Calculated properties

| Crystal | Symmetry | Functional | Remark | Result | observed |
|---|---|---|---|---|---|
| HfO2 | Pbcn | r2SCAN | - | crystal density 9.51 g/cm3; E_coh 7.79 eV/atom | HfO2 (monoclinic, P21/c): cohesive energy 7.6959 eV per atom (0 K); HfO2 (phase not stated): density 10.2 g/cm³ |
| PtN2 | Pa-3 | HSE06 | - | calculated E_gap 2.46 eV | - |
| PbO2 | Fm-3m | r2SCAN | - | heat of formation -0.84 eV/atom | PbO2 (rutile, P42/mnm): formation enthalpy -277 kJ/mol (298 K) |
| Mn₂PtO₆ | P3̄1m | r2SCAN+U+rVV10 | - | calculated minimum vertical gap between the valence and conduction bands 2.17 eV | - |
| TiTa₄C₄As | P6₃/mmc | r2SCAN | - | volume per atom 12.1 A^3/atom | - |
| Sc2HfSi | P42/n | r2SCAN | - | crystal density 5.91 g/cm3; E_hull (compound itself excluded from the hull) 89 meV/atom; density of states at the Fermi energy 0.98 per eV per atom | - |
| NaAl(CO₃)(OH)₂ | Imma | r2SCAN | - | shear modulus 24 GPa; modulus of elasticity 65 GPa | - |
| Cu₅ScO₄ | Pc | r2SCAN | - | magnetization M 0.00 μ_B/atom | - |
| Be3WMo2N6 | P3m1 | r2SCAN | - | magnetization M 0.00 μ_B/atom | - |
| Cs₃PrN₂ | Cmcm | r2SCAN | 4f moments left out; the magnetic order is undecided | site magnetic moment (max.) 0.15 Bohr magnetons; saturation magnetisation μ_0M_s 0.02 T; magnitude of the spin polarisation P at the Fermi energy 40 % | - |
| Ce₂ReN₃ | Immm | r2SCAN | - | crystal density 10.00 g/cm3; E_hull (compound itself excluded from the hull) -24 meV/atom; E_coh 6.30 eV/atom; density of states at the Fermi energy 0.56 per eV per atom | - |
| Bi2TeSe6 | P21 | r2SCAN+rVV10 | - | volume per atom 30.0 A^3/atom | - |
| YCrNbO6 | Pna21 | r2SCAN+U | the magnetic order is undecided | site magnetic moment (max.) 1.63 Bohr magnetons; saturation magnetisation μ_0M_s 0.23 T; ferromagnetic stabilization energy relative to the lowest competing magnetic order 0.0 meV per magnetic atom | - |
| GeMoSe₅ | Immm | r2SCAN+rVV10 | - | heat of formation -0.27 eV/atom | - |
| Fe₁₂ThO₂₀ | F23 | r2SCAN+U, by a search for non-collinear orders | - | net magnetic moment (non-collinear calculation) 0.00 μB per formula unit | - |
| Mn₂TcO₆ | P3̄1m | r2SCAN | - | E_hull (compound itself excluded from the hull) -4 meV/atom | - |